DFT results

When Ta₂Si₄C₅ in R3̄m, #166 is calculated with rev-vdW-DF2 (remark: doubtful: it includes the strain energy of another functional's geometry), the formation energy is -0.05 eV/atom. When tetragonal BaTiO3 in P4mm (+2.4% biaxial strain in the (100) plane, other dimensions held) is calculated with PBEsol, the frequency of the lowest Γ-point optical mode (negative values denote imaginary frequencies) is -222.2 cm^-1. We ran rev-vdW-DF2 on PbGeCS in R3m and found that its density of states within about 0.2 eV of the Fermi energy is 0.495 states/eV per atom and its mean Fermi speed is 5.313 10⁵ m/s. When NbWMoSi₆ in Fmm2, #42 is calculated with MACE-MPA-0 (machine-learned potential), the polycrystalline shear modulus in the Voigt-Reuss-Hill approximation is 172.7 GPa and the Young's modulus (Voigt–Reuss–Hill average) is 423.1 GPa.